First-principles data

| formula | space group | theory | result |
|---|---|---|---|
| LuOs$_{2}$Al$_{10}$ | #63 | r²SCAN | Drude plasma energy ħΩ_p 2.11 eV; Fermi velocity v$_{F}$ (rms) 3.21 ×10⁵ m/s; ρλ 38.7 ×10⁻¹⁶ Ω m²; minimum plasma frequency 1.86 eV; largest intraband plasma frequency 2.30 eV; product of resistivity and electron mean free path along the most favourable axis 33.7 ×10⁻¹⁶ Ω m² |
| PuHSe | #187 | r²SCAN | Drude plasma energy ħΩ_p 0.59 eV; Fermi velocity v$_{F}$ (rms) 1.51 ×10⁵ m/s; ρλ 286 ×10⁻¹⁶ Ω m²; minimum plasma frequency 0.37 eV; largest intraband plasma frequency 0.88 eV; product of resistivity and electron mean free path along the most favourable axis 152 ×10⁻¹⁶ Ω m² |
| LiPtBi$_{2}$ | #164 | r²SCAN | Drude plasma energy ħΩ_p 5.27 eV; Fermi velocity v$_{F}$ (rms) 9.33 ×10⁵ m/s; ρλ 17.1 ×10⁻¹⁶ Ω m²; minimum plasma frequency 3.91 eV; largest intraband plasma frequency 5.84 eV; product of resistivity and electron mean free path along the most favourable axis 14.1 ×10⁻¹⁶ Ω m² |
| BaTe$_{3}$ | #51 | r2SCAN+rVV10 | Drude plasma energy ħΩ_p 1.82 eV; Fermi velocity v$_{F}$ (rms) 5.83 ×10⁵ m/s; ρλ 99.3 ×10⁻¹⁶ Ω m²; minimum plasma frequency 0.28 eV; largest intraband plasma frequency 3.04 eV; product of resistivity and electron mean free path along the most favourable axis 37.8 ×10⁻¹⁶ Ω m² |
| Cr2GeVTe6 | R3 | r2SCAN+rVV10 | Drude plasma energy ħΩ_p 1.47 eV; Fermi velocity v$_{F}$ (rms) 2.39 ×10⁵ m/s; ρλ 63.5 ×10⁻¹⁶ Ω m²; minimum plasma frequency 1.37 eV; largest intraband plasma frequency 1.64 eV; product of resistivity and electron mean free path along the most favourable axis 50.5 ×10⁻¹⁶ Ω m² |
| Ca2Pt2Ga | Immm | r²SCAN | Drude plasma energy ħΩ_p 4.33 eV; Fermi velocity v$_{F}$ (rms) 6.05 ×10⁵ m/s; ρλ 17.6 ×10⁻¹⁶ Ω m²; minimum plasma frequency 2.78 eV; largest intraband plasma frequency 6.28 eV; product of resistivity and electron mean free path along the most favourable axis 9.88 ×10⁻¹⁶ Ω m² |
| TiVB$_{2}$ | #38 | r²SCAN | Drude plasma energy ħΩ_p 4.50 eV; Fermi velocity v$_{F}$ (rms) 3.98 ×10⁵ m/s; ρλ 10.2 ×10⁻¹⁶ Ω m²; minimum plasma frequency 3.60 eV; largest intraband plasma frequency 5.90 eV; product of resistivity and electron mean free path along the most favourable axis 6.18 ×10⁻¹⁶ Ω m² |
| Ca$_{2}$IrGa$_{6}$ | #12 | r²SCAN | Drude plasma energy ħΩ_p 3.58 eV; Fermi velocity v$_{F}$ (rms) 5.99 ×10⁵ m/s; ρλ 24.6 ×10⁻¹⁶ Ω m²; minimum plasma frequency 3.27 eV; largest intraband plasma frequency 3.80 eV; product of resistivity and electron mean free path along the most favourable axis 23.1 ×10⁻¹⁶ Ω m² |
| YMg2Ir | Cmcm | r²SCAN | Drude plasma energy ħΩ_p 3.87 eV; Fermi velocity v$_{F}$ (rms) 4.71 ×10⁵ m/s; ρλ 16.3 ×10⁻¹⁶ Ω m²; minimum plasma frequency 3.21 eV; largest intraband plasma frequency 4.32 eV; product of resistivity and electron mean free path along the most favourable axis 13.2 ×10⁻¹⁶ Ω m² |
| AlRh$_{2}$O$_{6}$ | #136 | r²SCAN | Drude plasma energy ħΩ_p 1.25 eV; Fermi velocity v$_{F}$ (rms) 1.42 ×10⁵ m/s; ρλ 47.4 ×10⁻¹⁶ Ω m²; minimum plasma frequency 1.23 eV; largest intraband plasma frequency 1.28 eV; product of resistivity and electron mean free path along the most favourable axis 43.6 ×10⁻¹⁶ Ω m² |
| Sr$_{2}$MgAu$_{2}$Zn | #72 | r²SCAN | Drude plasma energy ħΩ_p 4.27 eV; Fermi velocity v$_{F}$ (rms) 5.40 ×10⁵ m/s; ρλ 16.3 ×10⁻¹⁶ Ω m²; minimum plasma frequency 2.88 eV; largest intraband plasma frequency 5.05 eV; product of resistivity and electron mean free path along the most favourable axis 12.3 ×10⁻¹⁶ Ω m² |
| Ti$_{2}$MnPt | #123 | r²SCAN | Drude plasma energy ħΩ_p 5.28 eV; Fermi velocity v$_{F}$ (rms) 4.43 ×10⁵ m/s; ρλ 8.70 ×10⁻¹⁶ Ω m²; minimum plasma frequency 4.93 eV; largest intraband plasma frequency 5.91 eV; product of resistivity and electron mean free path along the most favourable axis 7.12 ×10⁻¹⁶ Ω m² |
| Fe$_{3}$Ni | #10 | r²SCAN | Drude plasma energy ħΩ_p 6.64 eV; Fermi velocity v$_{F}$ (rms) 5.78 ×10⁵ m/s; ρλ 8.38 ×10⁻¹⁶ Ω m²; minimum plasma frequency 6.13 eV; largest intraband plasma frequency 7.23 eV; product of resistivity and electron mean free path along the most favourable axis 6.05 ×10⁻¹⁶ Ω m² |
| Sr$_{2}$PtIrN$_{2}$ | #47 | r²SCAN | Drude plasma energy ħΩ_p 5.17 eV; Fermi velocity v$_{F}$ (rms) 8.20 ×10⁵ m/s; ρλ 15.5 ×10⁻¹⁶ Ω m²; minimum plasma frequency 1.39 eV; largest intraband plasma frequency 6.50 eV; product of resistivity and electron mean free path along the most favourable axis 10.7 ×10⁻¹⁶ Ω m² |
| Y$_{10}$Sn$_{3}$As$_{3}$ | #189 | r²SCAN | Drude plasma energy ħΩ_p 1.84 eV; Fermi velocity v$_{F}$ (rms) 2.53 ×10⁵ m/s; ρλ 39.0 ×10⁻¹⁶ Ω m²; minimum plasma frequency 1.74 eV; largest intraband plasma frequency 2.03 eV; product of resistivity and electron mean free path along the most favourable axis 34.5 ×10⁻¹⁶ Ω m² |
| Sr$_{2}$Pd$_{2}$As | #12 | r2SCAN+rVV10 | Drude plasma energy ħΩ_p 2.26 eV; Fermi velocity v$_{F}$ (rms) 3.47 ×10⁵ m/s; ρλ 37.2 ×10⁻¹⁶ Ω m²; minimum plasma frequency 0.97 eV; largest intraband plasma frequency 2.86 eV; product of resistivity and electron mean free path along the most favourable axis 25.3 ×10⁻¹⁶ Ω m² |
| CaZrZn$_{17}$ | #160 | r²SCAN | Drude plasma energy ħΩ_p 3.76 eV; Fermi velocity v$_{F}$ (rms) 6.09 ×10⁵ m/s; ρλ 22.3 ×10⁻¹⁶ Ω m²; minimum plasma frequency 3.75 eV; largest intraband plasma frequency 3.80 eV; product of resistivity and electron mean free path along the most favourable axis 22.1 ×10⁻¹⁶ Ω m² |
| ScCu$_{2}$Au | #59 | r²SCAN | Drude plasma energy ħΩ_p 4.56 eV; Fermi velocity v$_{F}$ (rms) 5.33 ×10⁵ m/s; ρλ 13.6 ×10⁻¹⁶ Ω m²; minimum plasma frequency 3.96 eV; largest intraband plasma frequency 4.88 eV; product of resistivity and electron mean free path along the most favourable axis 11.5 ×10⁻¹⁶ Ω m² |
| Ca$_{2}$Rh$_{3}$AlSi$_{4}$ | #115 | r²SCAN | Drude plasma energy ħΩ_p 4.63 eV; Fermi velocity v$_{F}$ (rms) 5.24 ×10⁵ m/s; ρλ 12.6 ×10⁻¹⁶ Ω m²; minimum plasma frequency 2.63 eV; largest intraband plasma frequency 5.35 eV; product of resistivity and electron mean free path along the most favourable axis 9.47 ×10⁻¹⁶ Ω m² |
| La3Pt3Ge | C2/m | r²SCAN | Drude plasma energy ħΩ_p 2.67 eV; Fermi velocity v$_{F}$ (rms) 2.98 ×10⁵ m/s; ρλ 22.1 ×10⁻¹⁶ Ω m²; minimum plasma frequency 2.22 eV; largest intraband plasma frequency 2.96 eV; product of resistivity and electron mean free path along the most favourable axis 17.7 ×10⁻¹⁶ Ω m² |
| ZrNi$_{4}$B | #191 | r²SCAN | Drude plasma energy ħΩ_p 3.76 eV; Fermi velocity v$_{F}$ (rms) 3.53 ×10⁵ m/s; ρλ 13.1 ×10⁻¹⁶ Ω m²; minimum plasma frequency 3.15 eV; largest intraband plasma frequency 4.74 eV; product of resistivity and electron mean free path along the most favourable axis 9.44 ×10⁻¹⁶ Ω m² |
| LaIrGe$_{2}$ | #63 | r²SCAN | Drude plasma energy ħΩ_p 4.55 eV; Fermi velocity v$_{F}$ (rms) 6.14 ×10⁵ m/s; ρλ 15.3 ×10⁻¹⁶ Ω m²; minimum plasma frequency 2.35 eV; largest intraband plasma frequency 5.60 eV; product of resistivity and electron mean free path along the most favourable axis 10.2 ×10⁻¹⁶ Ω m² |
| ordered SrGa$_{1.5}$Al$_{0.5}$ | #187 | r²SCAN | Drude plasma energy ħΩ_p 3.66 eV; Fermi velocity v$_{F}$ (rms) 5.63 ×10⁵ m/s; ρλ 22.2 ×10⁻¹⁶ Ω m²; minimum plasma frequency 2.54 eV; largest intraband plasma frequency 4.10 eV; product of resistivity and electron mean free path along the most favourable axis 18.0 ×10⁻¹⁶ Ω m² |
| TiAgZn2 | Fm-3m | r²SCAN | Drude plasma energy ħΩ_p 2.77 eV; Fermi velocity v$_{F}$ (rms) 3.42 ×10⁵ m/s; ρλ 23.9 ×10⁻¹⁶ Ω m² |
| Cu$_{7}$Si | #225 | r²SCAN | Drude plasma energy ħΩ_p 5.99 eV; Fermi velocity v$_{F}$ (rms) 8.40 ×10⁵ m/s; ρλ 12.1 ×10⁻¹⁶ Ω m² |
| Th$_{2}$Rh$_{6}$B | #225 | r²SCAN | Drude plasma energy ħΩ_p 4.70 eV; Fermi velocity v$_{F}$ (rms) 4.28 ×10⁵ m/s; ρλ 10.8 ×10⁻¹⁶ Ω m²; spin polarization of the current -20 % |
| ZnTe | #63 | r2SCAN+rVV10 | Drude plasma energy ħΩ_p 3.86 eV; Fermi velocity v$_{F}$ (rms) 7.23 ×10⁵ m/s; ρλ 25.0 ×10⁻¹⁶ Ω m²; minimum plasma frequency 2.65 eV; largest intraband plasma frequency 4.37 eV; product of resistivity and electron mean free path along the most favourable axis 18.9 ×10⁻¹⁶ Ω m² |
| YPd2Al | P63/mmc | r²SCAN | Drude plasma energy ħΩ_p 5.17 eV; Fermi velocity v$_{F}$ (rms) 5.78 ×10⁵ m/s; ρλ 11.7 ×10⁻¹⁶ Ω m²; minimum plasma frequency 4.35 eV; largest intraband plasma frequency 5.53 eV; product of resistivity and electron mean free path along the most favourable axis 10.6 ×10⁻¹⁶ Ω m² |
| TaVGe | Pnma | r²SCAN | Drude plasma energy ħΩ_p 2.89 eV; Fermi velocity v$_{F}$ (rms) 3.60 ×10⁵ m/s; ρλ 22.7 ×10⁻¹⁶ Ω m²; minimum plasma frequency 2.42 eV; largest intraband plasma frequency 3.12 eV; product of resistivity and electron mean free path along the most favourable axis 20.1 ×10⁻¹⁶ Ω m² |
| Ca$_{2}$Ir$_{3}$PdGe$_{4}$ | #115 | r²SCAN | Drude plasma energy ħΩ_p 3.89 eV; Fermi velocity v$_{F}$ (rms) 4.21 ×10⁵ m/s; ρλ 14.8 ×10⁻¹⁶ Ω m²; minimum plasma frequency 2.51 eV; largest intraband plasma frequency 4.41 eV; product of resistivity and electron mean free path along the most favourable axis 11.9 ×10⁻¹⁶ Ω m² |
| Ba$_{3}$AgIn$_{3}$ | #12 | r²SCAN | Drude plasma energy ħΩ_p 1.89 eV; Fermi velocity v$_{F}$ (rms) 2.25 ×10⁵ m/s; ρλ 35.0 ×10⁻¹⁶ Ω m²; minimum plasma frequency 1.67 eV; largest intraband plasma frequency 2.06 eV; product of resistivity and electron mean free path along the most favourable axis 30.1 ×10⁻¹⁶ Ω m² |
| K3LiU2S6 | C2/m | r2SCAN+rVV10 | Drude plasma energy ħΩ_p 0.38 eV; Fermi velocity v$_{F}$ (rms) 1.06 ×10⁵ m/s; ρλ 382 ×10⁻¹⁶ Ω m²; minimum plasma frequency 0.07 eV; largest intraband plasma frequency 0.53 eV; product of resistivity and electron mean free path along the most favourable axis 205 ×10⁻¹⁶ Ω m² |